Computed values

(0001) facet of Ti5Si3, Si/Ti-terminated, with adsorbed SiCl, in-plane cell area 1.44 nm² by optB88-vdW//rev-vdW-DF2 (remark: not checked against measurements) => adlayer energy of formation normalized per adsorbate, 8.3 adsorbates per nm², reference gases SiH4, HCl and H2 -1.35 eV, adlayer energy of formation normalized per adsorbate, 10.4 adsorbates per nm², reference gases SiH4, HCl and H2 -1.15 eV
B/Ir(100) adlayer system with atomic B, in-plane cell area 1.19 nm² by optB88-vdW//rev-vdW-DF2 (remark: the surface itself rearranges; lies above a mixture of thinner and denser layers in rev-vdW-DF2) => E_form per adsorbate (mean, 13.4 nm⁻², reference states BH3(g), H2(g)) -1.66 eV
adsorbed C2H5 on Al/Cu-terminated η2-CuAl(001), axes b < c < a, in-plane cell area 1.23 nm² by optB88-vdW//rev-vdW-DF2 (remark: not checked against measurements) => E_form per adsorbate (mean, 6.5 nm⁻², reference states CH4(g), H2(g)) 0.90 eV, E_form per adsorbate (mean, 8.1 nm⁻², reference states CH4(g), H2(g)) 1.15 eV
adlayer of NH2 on Al/Cu-terminated θ-CuAl2(101), in-plane cell area 1.41 nm² by RPBE//rev-vdW-DF2 (remark: not checked against measurements; at best metastable in rev-vdW-DF2; may be far too high, as forms that rebuild the surface were set aside) => E_form per adsorbate (mean, 11.4 nm⁻², reference states NH3(g), H2(g)) -0.05 eV, E_form per adsorbate (mean, 12.8 nm⁻², reference states NH3(g), H2(g)) 0.13 eV
CH3O adlayer on the Al-terminated Ni2Al3 (10-11) facet, in-plane cell area 1.21 nm² by optB88-vdW//rev-vdW-DF2 (remark: not checked against measurements; the surface itself rearranges) => adlayer energy of formation normalized per adsorbate, 8.3 adsorbates per nm², reference gases CH4, H2O and H2 -0.58 eV, adlayer energy of formation normalized per adsorbate, 9.1 adsorbates per nm², reference gases CH4, H2O and H2 -0.52 eV, adlayer energy of formation normalized per adsorbate, 10.8 adsorbates per nm², reference gases CH4, H2O and H2 -0.32 eV
an adlayer of atomic O on Al-terminated NiAl(100), 1.0 nm² cell by r2SCAN+rVV10//rev-vdW-DF2 (remark: not checked against measurements; the surface itself rearranges; lies above a mixture of thinner and denser layers in rev-vdW-DF2) => mean energy of formation per adsorbate from O2(g) at 6.0 per nm² -4.48 eV
CH3O adsorbed on Rh(100), in-plane cell area 1.16 nm² by rev-vdW-DF2 (remark: the surface itself rearranges; at best metastable in rev-vdW-DF2; a forced packing, past saturation) => adlayer energy of formation normalized per adsorbate, 12.0 adsorbates per nm², reference gases CH4, H2O and H2 1.72 eV
P-covered RuAl(110) surface with Al/Ru termination (atomic P adlayer), in-plane cell area 1.01 nm² by RPBE//rev-vdW-DF2 (remark: not checked against measurements; at best metastable in rev-vdW-DF2) => E_form per adsorbate (mean, 16.8 nm⁻², reference states PH3(g), H2(g)) -0.39 eV